Compound, Case, Theory, Result
GaInSe2, two-dimensional structure, LDA, mean in-plane stiffness (2D Young's modulus) 62.65 N/m
tantalum ditelluride (TaTe2), two-dimensional structure, MACE-MPA-0 (machine-learned potential), mean in-plane stiffness (2D Young's modulus) 50.43 N/m
Ga2TeSe, two-dimensional structure, LDA, mean in-plane stiffness (2D Young's modulus) 68.68 N/m
As, sheet, PBE+D3(BJ), mean in-plane stiffness (2D Young's modulus) 36.94 N/m
InGaTe2, sheet, LDA, mean in-plane stiffness (2D Young's modulus) 51.79 N/m
LiAlCl4, sheet, PBE, mean in-plane stiffness (2D Young's modulus) 28.67 N/m
Zn2PCl, two-dimensional structure, PBEsol, mean in-plane stiffness (2D Young's modulus) 45.45 N/m
Bi4SSe2Te3, two-dimensional structure, PBE, mean in-plane stiffness (2D Young's modulus) 58.76 N/m
TiSeTe, sheet, PET-OMAD-S (machine-learned potential), mean in-plane stiffness (2D Young's modulus) 34.05 N/m
Zn2PBr, two-dimensional structure, PBEsol, mean in-plane stiffness (2D Young's modulus) 58.60 N/m
InS, sheet, PBE, mean in-plane stiffness (2D Young's modulus) 52.16 N/m
MoWTe4, two-dimensional structure, Stillinger-Weber (force field), mean in-plane stiffness (2D Young's modulus) 82.15 N/m
zinc thiogallate (ZnGa2S4), two-dimensional structure, PBEsol, mean in-plane stiffness (2D Young's modulus) 117.4 N/m
Bi2Se3, sheet, PBE, mean in-plane stiffness (2D Young's modulus) 60.40 N/m
BiSbS3, two-dimensional structure, PBE, mean in-plane stiffness (2D Young's modulus) 71.58 N/m
WO2, sheet, PET-OMAD-S (machine-learned potential), mean in-plane stiffness (2D Young's modulus) 242.3 N/m
Ge2Sc2S5, two-dimensional structure, r²SCAN, mean in-plane stiffness (2D Young's modulus) 161.1 N/m
tantalum disulfide (TaS2), two-dimensional structure, PET-OMat-S (machine-learned potential), mean in-plane stiffness (2D Young's modulus) 87.42 N/m
tungsten ditelluride (WTe2), two-dimensional structure, PBEsol, mean in-plane stiffness (2D Young's modulus) 95.91 N/m
chromium(III) oxychloride (CrOCl), two-dimensional structure, PBEsol, mean in-plane stiffness (2D Young's modulus) 133.4 N/m; highest spin moment of any atom 2.376 μB
molybdenum ditelluride (MoTe2), two-dimensional structure, PBE, mean in-plane stiffness (2D Young's modulus) 78.81 N/m
MoSSe, two-dimensional structure, PBE, mean in-plane stiffness (2D Young's modulus) 100.5 N/m
platinum diselenide (PtSe2), two-dimensional structure, CHGNet 0.3.0 (machine-learned potential), mean in-plane stiffness (2D Young's modulus) 16.92 N/m
SnSSe, two-dimensional structure, PBE, mean in-plane stiffness (2D Young's modulus) 59.61 N/m